SnZn₂SiN₄ (Pmn2₁), hole trapped by its own lattice distortion / r²SCAN (remark: no self-trapped carrier was found) / stabilisation energy of the self-trapped state 0.00 eV